Computed values

crystal	system	functional	result
gaseous Mo(CO)5(N2)	name: pentacarbonyl(dinitrogen)molybdenum	ωB97M-V without VV10//ωB97X-D3(BJ)	molecular dipole moment 1.95 D
gaseous B(vinyl)	name: vinylboron	ωB97M-V without VV10//ωB97X-D3(BJ)	molecular dipole moment 3.33 D
single gas-phase pair of neutral N and Fe atoms	lowest state found, positive when the dipole vector (− to +) points toward Fe	scalar-relativistic r2SCAN	dipole moment at R = 0.125 Å -0.11 D; dipole moment at R = 0.15 Å 0.21 D; dipole moment at R = 0.2 Å -1.13 D; dipole moment at R = 0.25 Å -0.90 D; dipole moment at R = 0.3 Å -1.13 D; dipole moment at R = 0.35 Å 0.41 D
gaseous AlCl3(NMe3)	name: trichloro(trimethylamine)aluminium	ωB97M-V without VV10//ωB97X-D3(BJ)	molecular dipole moment 6.66 D
gaseous Ru(cymene)(tmm)	cymene: p-cymene, tmm: trimethylenemethane	ωB97X-D3(BJ)	molecular dipole moment 2.53 D
single gas-phase pair of neutral Sr and Re atoms	lowest state found, positive when the dipole vector (− to +) points toward Re	scalar-relativistic r2SCAN	dipole moment at R = 1.4 Å -0.50 D; dipole moment at R = 1.5 Å -1.06 D; dipole moment at R = 1.6 Å -1.74 D; dipole moment at R = 1.8 Å -3.32 D; dipole moment at R = 2 Å -5.80 D; dipole moment at R = 2.2 Å -5.98 D
gaseous GaBr3(NCMe)	name: (acetonitrile)tribromogallium	ωB97M-V without VV10//ωB97X-D3(BJ)	molecular dipole moment 9.36 D
gaseous MoO(CH2SiH2CH2SiH2Cl)Cl3	-	ωB97X-D3(BJ)	molecular dipole moment 1.92 D